Computed values

- rhombohedral Hg11Cd15Te20Se6 (space group No. 160): DFT-HSE06 theoretical band gap E_g 0.73 eV
- tetragonal calcium mercury molybdenum oxide CaHgMo2O8 (space group No. 82): DFT-HSE06 theoretical band gap E_g 3.30 eV
- Sn2NF (space group Pccm): DFT-HSE06 theoretical band gap E_g 0.00 eV
- rhombohedral AlGeSe (space group No. 166): G0W0 with spin-orbit coupling theoretical band gap E_g 0.96 eV
- MgAl2Te4 (space group R-3m): DFT-HSE06 theoretical band gap E_g 1.38 eV
- MgAs2 (space group I4122): DFT-HSE06 theoretical band gap E_g 1.50 eV
- monoclinic CaSbBO5 (space group No. 15): DD-RSH-CAM with spin-orbit coupling theoretical band gap E_g 6.61 eV
- Lu3Bi13O24 (space group R3): DFT-HSE06 theoretical band gap E_g 3.43 eV
- trigonal Th13O14Te12 (space group No. 164): DFT-HSE06 theoretical band gap E_g 1.58 eV
- orthorhombic strontium tin phosphide Sr5Sn2P6 (space group No. 55): DFT-HSE06 theoretical band gap E_g 0.74 eV
- orthorhombic cesium copper oxide CsCu6O8 (space group No. 71): DFT-r2SCAN theoretical band gap E_g 0.00 eV
- orthorhombic lanthanum nickel silicide La3Ni2Si2 (space group No. 71): DFT-r2SCAN theoretical band gap E_g 0.00 eV
- trigonal intermetallic LiRu9 (space group No. 164): DFT-r2SCAN theoretical band gap E_g 0.00 eV
- tetragonal intermetallic Sc2HfTiIr4 (space group No. 139): DFT-r2SCAN theoretical band gap E_g 0.00 eV
- K6Li4Ba5Mg5H30 (space group P1): DD-RSH-CAM with spin-orbit coupling theoretical band gap E_g 4.61 eV
- MgPdTeO6 (space group P312): DFT-HSE06 theoretical band gap E_g 3.41 eV
- tetragonal MoGeSi (space group No. 107): DFT-r2SCAN theoretical band gap E_g 0.00 eV
- rhombohedral strontium holmium telluride SrHo2Te4 (space group No. 166): DFT-HSE06 (remark: 4f levels left out) theoretical band gap E_g 1.68 eV
- cubic bismuth magnesium sulfide Bi2MgS4 (space group No. 227): G0W0 with spin-orbit coupling theoretical band gap E_g 2.02 eV
- SrSnF6 (space group R-3): DFT-HSE06 theoretical band gap E_g 7.33 eV
- hexagonal WC (space group P-6m2): DFT-r2SCAN theoretical band gap E_g 0.00 eV; vs measured: band gap 0 eV (a metal, no gap)
- perovskite strontium stannate (space group No. 62): DD-r²SCANH with spin-orbit coupling theoretical band gap E_g 4.73 eV; vs measured: optical gap 3.88 eV (orthorhombic, powder, UV-Vis reflectance)
- monoclinic BaCa3N2F2 (space group No. 13): DFT-HSE06 theoretical band gap E_g 2.89 eV
- cubic Na3CuMgMo3O12 (space group No. 206): DFT-r2SCAN theoretical band gap E_g 1.53 eV